| compound | symmetry | case | method | result | observed |
|---|---|---|---|---|---|
| Mn4AsBr5 | C2/m | - | r²SCAN+U+rVV10 | ΔH_f -1.0 eV/atom | - |
| MgInGaTe4 | I-4 | gap: HSE06, wavelength: 589, thickness: 500 | HSE06 (with PBE's spin-orbit coupling added) | calculated difference between the minimum direct and fundamental band gaps including spin–orbit coupling 0.00 eV | - |
| WTeO6 | R-3 | - | DFT-HSE06 | calculated E_g 3.4 eV | - |
| VMnFe2 | Fm-3m | - | DFT-PBE | ΔH_f -0.1 eV/atom | - |
| Ta3SI4Br3 | P3m1 | - | r²SCAN+D3 | magnetization M 0.0 μ_B/atom | - |
| FeAl2O4 | I41/amd | - | r²SCAN+U | ΔH_f -2.9 eV/atom | FeAl2O4 (Fd-3m): formation enthalpy -472.18 kcal/mol (298 K) |
| BaLaMnH6 | P4/nmm | - | DFT-PBE | mass density 5.07 g/cm^3; cohesive energy (E_coh) 3.10 eV/atom | - |
| TiFeNiPt | P4/mmm | - | DFT (LDA) | ΔH_f -0.5 eV/atom | - |
| Mg2V4H13 | P2/m | - | DFT-PBE | ΔH_f -0.1 eV/atom | - |
| KTl2AsCl6 | C2/m | - | DFT-HSE06 | calculated direct band gap 3.59 eV | - |
| Ba3P2S8 | R-3m | - | r²SCAN+rVV10 | V/N 25 Å³ per atom | - |
| Cd3Tl2Sb3 | C2/m | - | r²SCAN+rVV10 | ΔH_f -0.1 eV/atom | - |
| AuAlS2 | R-3m | - | r²SCAN+rVV10 | mass density 6.25 g/cm^3; E_compound − E_competing phases -40 meV per atom; cohesive energy (E_coh) 4.28 eV/atom | - |
| HfN2 | P6_3/mmc | start: r²SCAN | GW (G₀W₀@r²SCAN) | calculated E_g 2.5 eV | - |
| CdPt3O6 | Cmmm | - | DFT-r2SCAN | mass density 11.22 g/cm^3; E_compound − E_competing phases -77 meV per atom | - |
| BaMgB2O5 | C2 | - | DFT-r2SCAN | magnetization M 0.0 μ_B/atom | - |
| NaWPN4 | I-4 | - | DFT-PBE | mass density 4.39 g/cm^3; E_compound − E_competing phases 75 meV per atom; cohesive energy (E_coh) 5.30 eV/atom | - |
| tetragonal MnFeAs | P4/nmm | - | DFT-r2SCAN | ΔH_f -0.3 eV/atom | - |
| BaMg(CO3)2 | R-3m | - | DFT-r2SCAN | mass density 3.86 g/cm^3; E_compound − E_competing phases 2 meV per atom; cohesive energy (E_coh) 5.93 eV/atom | BaMg(CO3)2 (norsethite, R32): density 3.838 g/cm³ (powder, X-ray density) |
| Sr2Ni2O3F2 | Fmmm | transition: Néel | r²SCAN linear response | Weiss constant θ from linear-response J_ij -613 K; spin-wave bandwidth (linear response) 218 meV; spin-wave velocity v_sw from linear-response theory 72.3 km/s | - |
| Cs4PbMnSe4 | I222 | - | DFT-PBE | magnetization M 0.0 μ_B/atom | - |
| K3LuF6 | P2_1/c | - | DFT-r2SCAN | ΔH_f -3.6 eV/atom | - |
| RhTeI | R3m | - | r²SCAN+rVV10 | mass density 7.11 g/cm^3; E_compound − E_competing phases 22 meV per atom; cohesive energy (E_coh) 3.66 eV/atom | - |
| CaEuS2 | R-3m | - | r²SCAN+rVV10 | V/N 24 Å³ per atom | - |